| formula | space group | system | method | remark | result |
|---|---|---|---|---|---|
| Sn2ZnBa | C2/c, monoclinic | Au substitutional on Zn (Au(Zn)), 1 in 8 | AM05 | - | D(E) averaged from about 0.4 eV below to about 0.4 eV above E_F 0.317 states/eV per atom |
| AlNb4C3 | P63/mmc, hexagonal | Cd substitutional on Al (Cd(Al)), 16.7% Cd | r2SCAN | - | D(E) averaged from about 0.4 eV below to about 0.4 eV above E_F 0.267 states/eV per atom |
| ZrS3 | P21/m, monoclinic | Al substitutional on Zr (Al(Zr)), 1 in 8 | DSH | - | calculated ε(lowest unoccupied) − ε(highest occupied) 0.961 eV; net spin magnetic moment per cell 1 Bohr magnetons; largest atomic spin magnetic moment 0.161 Bohr magnetons |
| Ruddlesden-Popper TiSr2O4 | - | Co substitutional on Ti (Co(Ti)), 1 in 5 | r2SCAN | - | energy of substitution 7.5 eV |
| Ti4TaRu | C2/m | (010) surface, 6.7 Å film | MACE-MPA-0 (machine-learned potential) | - | surface energy 1.9 J/m² |
| SrIn2O4 | Fd-3m | H substituting for O, 1 in 16 | MACE-MPA-0 (machine-learned potential) | - | energy of substitution 3.9 eV |
| Ti2Hf5C7 | P-1, triclinic | Zr substitutional on Hf (Zr(Hf)) (site 3 of 3), 1 in 10 | HSE06 | - | D(E) averaged from about 0.4 eV below to about 0.4 eV above E_F 0.105 states/eV per atom |
| ordered V2Ge0.5Si0.5N (11-20) | P-6m2, hexagonal | 4.4 Å film | HSE06 | - | D(E) averaged from about 0.2 eV below to about 0.2 eV above E_F 0.296 states/eV per atom |
| Ni2PdGe2 | Pm, monoclinic | - | PBEsol | - | atomic volume 13 Å³ per atom |
| AlSrBa2O | P4/mmm, tetragonal | - | PBEsol | - | atomic volume 30 Å³ per atom |
| Mn3TeO8 | C2/m, monoclinic | neutral vacancy on the O sublattice (V(O)) (site 2 of 3), 36-atom cell | r2SCAN | not the ground state | D(E) averaged from about 0.4 eV below to about 0.4 eV above E_F 0.152 states/eV per atom; degree of spin polarisation around E_F 97.92 %; net spin magnetic moment per cell 33 Bohr magnetons; largest atomic spin magnetic moment 3.502 Bohr magnetons |
| Tl3AsSeS2 | Cm | - | PET-OMAD-S (machine-learned potential) | - | K_0 25 GPa |
| Ni5Cu4 | I4/mmm | (001) surface, 3.5 Å film | HSE12s | doubtful | WF 4.3 eV |
| SnPb5S5Se | P3m1, trigonal | Ag substitutional on Sn (Ag(Sn)), 1 in 4 | WC | doubtful: it includes the strain energy of another functional's geometry | energy of substitution 1.1 eV |
| ordered Zr0.75Ti0.25S2 | R-3m, rhombohedral | atomically thin sheet, 1 layer | r²SCAN+rVV10 | - | cleaving energy 0.3 J/m² |
| Hf2FeIr2CoGa2 | P-4m2 | Al substituting for Ga, 12.5% Al | PBEsol | - | D(E) averaged from about 0.4 eV below to about 0.4 eV above E_F 0.426 states/eV per atom; degree of spin polarisation around E_F 3.09 %; net spin magnetic moment per cell 3.401 Bohr magnetons; largest atomic spin magnetic moment 0.977 Bohr magnetons |